DFT results

Calculations on the band of the Si-C stretch of CH3 bonded to Si (one mode per cell) at the reacting site after the step O-H* + HfCl4 → O-HfCl3* + HCl on trimethylsilylated α-cristobalite SiO₂(101) (2.4 OSiMe3/nm², 2.4 OH/nm²) (1.6 nm² surface cell) with DFT (PBEsol) (remark: one of several forms of this termination; the product may have lower forms) yield a mean length of the stretching bonds of 1.872 Å.

Calculations on the band of the antisymmetric C-H stretch of CH3 bonded to two Zn (the lower in wavenumber of 2 such; one mode per cell) at the reacting site after the step AlMe2* → AlMe* + Me* (earlier: AlMe3 monomer dissociates at its bond to Me) on bare amorphous-InGaZnO₄ surface (1.2 nm² surface cell) with r2SCAN+rVV10 (remark: one small patch, and a learned potential made the glass; the product may have lower forms) yield a mean length of the stretching bonds of 1.100 Å and a Cartesian force constant between the bond's two atoms (along the bond) of 29.1 eV/Å².